Computed values

RPBE run on LaMgSn [Pnma, orthorhombic], (101) slab finished: RPBE molecular adsorption energy of N2 = -1.40 eV
RPBE run on YNiSn [Pnma, orthorhombic], (101) slab finished: RPBE molecular adsorption energy of N2 = -0.66 eV
RPBE run on LaZnGa [Pnma, orthorhombic], (101) slab finished: RPBE molecular adsorption energy of N2 = -0.24 eV
RPBE run on YRu2 [Fd-3m], (111) surface finished: RPBE molecular adsorption energy of N2 = -0.95 eV
RPBE run on ErRuSi [Pnma], (101) surface finished: RPBE molecular adsorption energy of N2 = -0.79 eV
RPBE run on Tb2Mg3Ni3 [Cm, monoclinic], (001) slab finished: RPBE molecular adsorption energy of N2 = -0.60 eV
RPBE run on TbNiC2 [Amm2, orthorhombic], (100) slab finished: RPBE molecular adsorption energy of N2 = -1.25 eV
RPBE run on ZrNiAl-type TbPdAl, (11-21) slab finished: RPBE molecular adsorption energy of N2 = -0.38 eV
RPBE run on YNiGa [Pnma, orthorhombic], (101) slab finished: RPBE molecular adsorption energy of N2 = -0.62 eV
RPBE run on TiNiSi-type LaPdSn, (101) slab finished: RPBE molecular adsorption energy of N2 = -0.19 eV
RPBE run on LaRu2BeGa2 [P4/mmm, tetragonal], (001) slab finished: RPBE molecular adsorption energy of N2 = -0.19 eV
RPBE run on W4TcP5 [P-6m2, hexagonal], (10-13) slab finished: RPBE molecular adsorption energy of N2 = -1.01 eV
RPBE run on NdMg2Ni [Cmcm, orthorhombic], (010) slab finished: RPBE molecular adsorption energy of N2 = -0.41 eV
RPBE run on ScOsSi [P-62m], (11-21) surface finished: RPBE molecular adsorption energy of N2 = -0.42 eV
RPBE run on Y2Ru2Al [C2/c, monoclinic], (11-1) slab finished: RPBE molecular adsorption energy of N2 = -1.17 eV